Calculated properties

isolated Ag atom on unsupported graphene with a divacancy whose rim has 4 C sites occupied by O
functional: HSE06+rVV10 on r2SCAN+rVV10 geometries
remark: the same calculation in r2SCAN+rVV10 missed its lab check
E$_{bind}$ at the most favourable binding site, free-atom reference, positive when bound: 0.16 eV
ΔE$_{TS}$ for atom permeation, referenced to the gas-phase atom: 1.90 eV
energy at the most stable site relative to an adatom on the pristine sheet: 0.02 eV
relative energy of the pass-through transition state (zero: adatom on pristine sheet): 2.07 eV

single V adatom on a free-standing pristine 1T-HfS$_2$ monolayer
functional: rev-vdW-DF2 on r2SCAN+rVV10 geometries
remark: the same calculation in r2SCAN+rVV10 missed its lab check; may not be converged
E$_{bind}$ at the most favourable binding site, free-atom reference, positive when bound: 3.87 eV

one Sc atom on a free-standing 1H-WSe$_2$ sheet with an isolated W vacancy
functional: RPBE on r2SCAN+rVV10 geometries
remark: the same calculation in r2SCAN+rVV10 missed its lab check
E$_{bind}$ at the most favourable binding site, free-atom reference, positive when bound: 8.96 eV
ΔE$_{TS}$ for atom permeation, referenced to the gas-phase atom: -4.54 eV
energy at the most stable site relative to an adatom on the pristine sheet: -8.06 eV
relative energy of the pass-through transition state (zero: adatom on pristine sheet): -3.63 eV

one Ru atom on free-standing monolayer 1H-MoTe2 with two Te vacancies, one in each face and as close as they can be
functional: HSE06+rVV10 on r2SCAN+rVV10 geometries
remark: the same calculation in r2SCAN+rVV10 missed its lab check
E$_{bind}$ at the most favourable binding site, free-atom reference, positive when bound: 5.09 eV
ΔE$_{TS}$ for atom permeation, referenced to the gas-phase atom: -4.71 eV
energy at the most stable site relative to an adatom on the pristine sheet: -2.63 eV
relative energy of the pass-through transition state (zero: adatom on pristine sheet): -2.25 eV